DFT results

half-Heusler YNiBi in F-43m; r2SCAN; λ (r2SCAN, 0.05 holes/atom) 0.12; r2SCAN logarithmically averaged phonon energy ħω_log at a doping of 0.05 holes per atom 16.1 meV; anisotropic Tc at a doping of 0.05 holes per atom (r2SCAN) 0.0 K; r2SCAN superconducting transition temperature at a doping of 0.05 holes per atom 0.0 K
hexagonal Ca3AsP2 in P-62m, No. 189; r2SCAN; λ (r2SCAN, 0.05 holes/atom) 0.20; r2SCAN logarithmically averaged phonon energy ħω_log at a doping of 0.05 holes per atom 20.1 meV; anisotropic Tc at a doping of 0.05 holes per atom (r2SCAN) 0.0 K; r2SCAN superconducting transition temperature at a doping of 0.05 holes per atom 0.0 K
tetragonal LiAlTe2 (lithium aluminum telluride) in I-42d, No. 122; r2SCAN; λ (r2SCAN, 0.05 holes/atom) 0.469; r2SCAN logarithmically averaged phonon energy ħω_log at a doping of 0.05 holes per atom 10.2 meV; anisotropic Tc at a doping of 0.05 holes per atom (r2SCAN) 0.8 K; r2SCAN superconducting transition temperature at a doping of 0.05 holes per atom 0.8 K
rhombohedral InGeSe in R-3m, No. 166; r2SCAN; λ (r2SCAN, 0.05 holes/atom) 0.43; r2SCAN logarithmically averaged phonon energy ħω_log at a doping of 0.05 holes per atom 12.1 meV; anisotropic Tc at a doping of 0.05 holes per atom (r2SCAN) 2.2 K; r2SCAN superconducting transition temperature at a doping of 0.05 holes per atom 0.7 K
Ag2S3 in Fdd2; r2SCAN; λ (r2SCAN, 0.05 holes/atom) 0.461; r2SCAN logarithmically averaged phonon energy ħω_log at a doping of 0.05 holes per atom 6.9 meV; anisotropic Tc at a doping of 0.05 holes per atom (r2SCAN) 0.5 K; r2SCAN superconducting transition temperature at a doping of 0.05 holes per atom 0.5 K
orthorhombic PdSe2; r2SCAN; λ (r2SCAN, 0.05 holes/atom) 0.148; r2SCAN logarithmically averaged phonon energy ħω_log at a doping of 0.05 holes per atom 4.8 meV; anisotropic Tc at a doping of 0.05 holes per atom (r2SCAN) 0.0 K; r2SCAN superconducting transition temperature at a doping of 0.05 holes per atom 0.0 K
rhombohedral CuSbS3 in R-3, No. 148; r2SCAN; λ (r2SCAN, 0.05 holes/atom) 0.186; r2SCAN logarithmically averaged phonon energy ħω_log at a doping of 0.05 holes per atom 15.3 meV; anisotropic Tc at a doping of 0.05 holes per atom (r2SCAN) 0.0 K; r2SCAN superconducting transition temperature at a doping of 0.05 holes per atom 0.0 K
monoclinic CoGeS in P2_1/c, No. 14; r2SCAN; λ (r2SCAN, 0.05 holes/atom) 0.313; r2SCAN logarithmically averaged phonon energy ħω_log at a doping of 0.05 holes per atom 21.9 meV; anisotropic Tc at a doping of 0.05 holes per atom (r2SCAN) 0.1 K; r2SCAN superconducting transition temperature at a doping of 0.05 holes per atom 0.2 K
ordered chalcopyrite ZnSnP2; r2SCAN; λ (r2SCAN, 0.05 holes/atom) 0.178; r2SCAN logarithmically averaged phonon energy ħω_log at a doping of 0.05 holes per atom 17.7 meV; anisotropic Tc at a doping of 0.05 holes per atom (r2SCAN) 0.0 K; r2SCAN superconducting transition temperature at a doping of 0.05 holes per atom 0.0 K
alpha-SnSe; r2SCAN; λ (r2SCAN, 0.05 holes/atom) 0.52; r2SCAN logarithmically averaged phonon energy ħω_log at a doping of 0.05 holes per atom 7.3 meV; anisotropic Tc at a doping of 0.05 holes per atom (r2SCAN) 1.1 K; r2SCAN superconducting transition temperature at a doping of 0.05 holes per atom 1.0 K
tetragonal Ag2CdSiTe4 in I-42m, No. 121; r2SCAN; λ (r2SCAN, 0.05 holes/atom) 0.303; r2SCAN logarithmically averaged phonon energy ħω_log at a doping of 0.05 holes per atom 7.1 meV; anisotropic Tc at a doping of 0.05 holes per atom (r2SCAN) 0.0 K; r2SCAN superconducting transition temperature at a doping of 0.05 holes per atom 0.0 K
hexagonal KSnAs (potassium tin arsenide) in P6_3mc, No. 186; r2SCAN; λ (r2SCAN, 0.05 holes/atom) 0.254; r2SCAN logarithmically averaged phonon energy ħω_log at a doping of 0.05 holes per atom 10.1 meV; anisotropic Tc at a doping of 0.05 holes per atom (r2SCAN) 0.0 K; r2SCAN superconducting transition temperature at a doping of 0.05 holes per atom 0.0 K
trigonal Mg2In2S5 (magnesium indium sulfide) in P-3m1, No. 164; r2SCAN; λ (r2SCAN, 0.05 holes/atom) 0.431; r2SCAN logarithmically averaged phonon energy ħω_log at a doping of 0.05 holes per atom 11.5 meV; anisotropic Tc at a doping of 0.05 holes per atom (r2SCAN) 0.7 K; r2SCAN superconducting transition temperature at a doping of 0.05 holes per atom 0.7 K
monoclinic RhGeS in P2_1/c, No. 14; r2SCAN; λ (r2SCAN, 0.05 holes/atom) 0.311; r2SCAN logarithmically averaged phonon energy ħω_log at a doping of 0.05 holes per atom 19.9 meV; anisotropic Tc at a doping of 0.05 holes per atom (r2SCAN) 0.1 K; r2SCAN superconducting transition temperature at a doping of 0.05 holes per atom 0.1 K
C in Fd-3m; r2SCAN; λ (r2SCAN, 0.05 holes/atom) 0.397; r2SCAN logarithmically averaged phonon energy ħω_log at a doping of 0.05 holes per atom 121.8 meV; anisotropic Tc at a doping of 0.05 holes per atom (r2SCAN) 4.7 K; r2SCAN superconducting transition temperature at a doping of 0.05 holes per atom 5.3 K [measured: C (diamond, Fd-3m): superconducting temperature 4 K (heavily boron-doped, bulk)]
diamond-cubic Ge in Fd-3m; r2SCAN; λ (r2SCAN, 0.05 holes/atom) 0.227; r2SCAN logarithmically averaged phonon energy ħω_log at a doping of 0.05 holes per atom 20.3 meV; anisotropic Tc at a doping of 0.05 holes per atom (r2SCAN) 0.0 K; r2SCAN superconducting transition temperature at a doping of 0.05 holes per atom 0.0 K